DFT results

Compound  Symmetry  System  Functional  Remark  Result
Fe_2/GaN(10-10) (clean surface)  -  lowest flat-lying form  r2SCAN+rVV10  -  shortest Fe-Fe bond length in the cluster 2.18 Å; d_min to surface N 1.95 Å; cluster net charge from Bader analysis 0.68 e; ms of the cluster (Hirshfeld, net) 6.4 μB; cluster/support interaction energy with the isolated cluster kept at its adsorbed geometry (positive for attraction) 4.56 eV
α-cristobalite SiO2(101) with 4.9 single silanols per nm²  -  C atom (bonded to H, O and 2 C) of intact adsorbed GaMe2(OiPr), coverage 0.61 per nm²  r2SCAN on r2SCAN+rVV10 geometries  -  Bader effective charge of carbon in the ground state 0.52 e; Q_Bader of C (final state, incl. core-hole charge) -0.58 e; Bader electrons gained by the adsorbate upon core-hole creation (overestimates the charge transfer) 0.09
diamond cubic Si  Fd-3m  Cd on Si's site, net spin 3 μB at charge +1 and 2 μB at charge 0  DD-r2SCAN  the spin is unsure; such values missed their lab check  0 K emission peak width (FWHM) for capture of a CBM electron by the +1 charge state 0.13 eV
indium gallium zinc oxide  R3m  ordered model  r²SCAN  -  Ga self-force constant along the softest principal axis 17.6 eV/Å²; middle eigenvalue of the on-site force-constant matrix of Ga 20.7 eV/Å²; maximum principal value of the onsite force-constant tensor Φii of the gallium atom 20.7 eV/Å²
rhenium  P63/mmc  unsupported (0001) film with a thickness of 1.78 nm, made, 8 atomic layers, 300 K, current along [11-20]  PBEsol + non-self-consistent spin-orbit coupling on rescaled r2SCAN geometries  not checked against measurements  G_ball/W 23.1 G₀/nm; G_ballistic/A 1.00 ×10¹⁵ S/m²; bulk-normalized ballistic conductance per area 1.03; ratio of electrical conductivity to that of the bulk for a common constant relaxation time 1.08
gold  Fm-3m  unsupported (111) film with a thickness of 1.19 nm, made, 5 atomic layers, with 6.8 H atoms/nm² adsorbed in an ordered layer on the top face  RPBE on rescaled r2SCAN geometries  not checked against measurements  adsorption energy per H atom relative to ½ H2 (negative = bound, no ZPE) 0.30 eV
m-zirconium dioxide  -  C–Y defect pair (C_O–Y_Zr), charge 0, spin 1/2, on the O site with 3 Zr at a mean 2.09 Å, about C1 symmetry, nucleus: O with 3 Zr at 2.04 to 2.15 Å, 2.74 Å from the atom with the most spin  HSE  -  a_iso(¹⁷O) -7.92 MHz; electron–nuclear dipolar coupling constant T for ¹⁷O (A∥ = A_iso + 2T) -3.90 MHz; Voronoi spin population of the atom 0.031 electrons; Ns↑ − Ns↓ in the atom's PAW sphere 0.001 electrons; l = 1 component of the spin population in the atom's PAW sphere 0.018 electrons
clean (001) surface of monoclinic HfO2  -  ordered monolayer of the phosphonic acid C7H9O3P (R-PO(OH)2 → RPO3H* + H*, R = benzyl, H* on a surface anion), 3.79 molecules per nm², 2 per cell  r2SCAN+rVV10 on rev-vdW-DF2 geometries  not checked against measurements; the surface may rebuild to a lower form; includes a rearrangement of the surface  reaction energy per molecule relative to the uncoated surface and gas-phase molecules (negative = favorable) -4.12 eV